DFT results

We ran HSE06 on Cs2Xe6S (space group Fm-3m) and found that its calculated smallest direct band-gap energy E_g,dir is 0.20 eV.
We ran HSE06 on NbTeSeBr2 (space group C2/m) and found that its calculated smallest direct band-gap energy E_g,dir is 1.46 eV and its calculated fundamental gap including spin–orbit effects is 1.20 eV.
When TaLu3O7 (space group P-1) is calculated with r2SCANh, the calculated smallest direct band-gap energy E_g,dir is 4.73 eV, the density is 9.77 g cm⁻³ and the E_hull (compound itself excluded from the hull) is 5 meV per atom.
When PbBeO2 (space group C2221) is calculated with r2SCAN+rVV10, the calculated smallest direct band-gap energy E_g,dir is 2.62 eV.
When InZn2AgTe4 (space group I-42m) is calculated with HSE06, the calculated smallest direct band-gap energy E_g,dir is 1.47 eV.
When ordered K2.5Li0.5OI (space group Pbam) is calculated with PBE, the calculated smallest direct band-gap energy E_g,dir is 1.61 eV.
When NaCsO (space group P4/nmm) is calculated with HSE06, the calculated smallest direct band-gap energy E_g,dir is 3.10 eV.
We ran HSE06+D3 on Hg2P2Se6 (space group C2/c) and found that its calculated smallest direct band-gap energy E_g,dir is 1.94 eV, its density is 6.37 g cm⁻³ and its E_hull (compound itself excluded from the hull) is -36 meV per atom. Experiment gives Hg2P2Se6 (C2/c) a density of 6.2 g/cm³ (monoclinic, calculated from X-ray cell).
When Sn2TlCsPo6 (space group P1) is calculated with HSE06, the calculated smallest direct band-gap energy E_g,dir is 0.83 eV.
We ran HSE06 on FrCsSn2I6 (space group Fm-3m) and found that its calculated smallest direct band-gap energy E_g,dir is 0.51 eV.
When Rb2TlAlF6 (space group Fm-3m) is calculated with HSE06, the calculated smallest direct band-gap energy E_g,dir is 6.65 eV.
When LaBiS3 (space group Cmcm) is calculated with HSE06+D3, the calculated smallest direct band-gap energy E_g,dir is 1.68 eV, the density is 6.08 g cm⁻³ and the E_hull (compound itself excluded from the hull) is 41 meV per atom.
When Bi2Mg2Sr (space group P-3m1) is calculated with HSE06, the calculated smallest direct band-gap energy E_g,dir is 1.07 eV.
When CsRbKSb (space group F-43m) is calculated with HSE06, the calculated smallest direct band-gap energy E_g,dir is 1.72 eV.
We ran r2SCAN+rVV10 on ordered AtI0.5Cl0.5 (space group Pm) and found that its calculated smallest direct band-gap energy E_g,dir is 1.11 eV.
We ran HSE06 on Lu4B2O9 (space group P21/c) and found that its calculated smallest direct band-gap energy E_g,dir is 6.61 eV, its density is 8.43 g cm⁻³ and its E_hull (compound itself excluded from the hull) is 30 meV per atom.
When HfSr2O4 (space group Cmce) is calculated with HSE06, the calculated smallest direct band-gap energy E_g,dir is 5.50 eV.
When Li5PO (space group C2/m) is calculated with HSE06, the calculated smallest direct band-gap energy E_g,dir is 2.39 eV.
When PbTeS3 (space group Pnma) is calculated with r2SCAN+rVV10, the calculated smallest direct band-gap energy E_g,dir is 0.77 eV.
When TaLiRb2O4 (space group P2/c) is calculated with HSE06, the calculated smallest direct band-gap energy E_g,dir is 5.44 eV.
When O1-nickel dioxide (space group P-3m1) is calculated with r2SCAN+rVV10, the calculated smallest direct band-gap energy E_g,dir is 1.48 eV.
We ran HSE06 on AlCaLiN2 (space group P21/c) and found that its calculated smallest direct band-gap energy E_g,dir is 4.03 eV.
When CsLaCd2S4 (space group R-3m) is calculated with HSE06, the calculated smallest direct band-gap energy E_g,dir is 2.85 eV.
When SnTlSbO6 (space group P-421m) is calculated with r2SCAN+rVV10, the calculated smallest direct band-gap energy E_g,dir is 0.59 eV.